First-principles data

| formula | symmetry | system | theory | remark | result |
|---|---|---|---|---|---|
| the gas-phase dissociative ionization e⁻ + NbBr4 → NbBr3⁺ + Br + 2 e⁻ | - | - | PBE0-D3(BJ)//ωB97X-D3(BJ) | not checked against measurements | thermodynamic threshold (T = 0 K) 11.27 eV |
| ruthenium metal (Ru) | #194 | [$\bar{1}$2$\bar{1}$0] step on the (10$\bar{1}$0) surface, unreconstructed, terrace ending in a close pair of planes, one layer high, from the vicinal (20-21) surface with terraces 8.5 Å wide, second lowest-energy edge termination in PBEsol, whose least coordinated atom is Ru with 6 neighbours | DFT (PBEsol) | such dipoles came out smaller than the few measured ones | step dipole moment per repeat unit (positive when it reduces the work function) 0.292 D |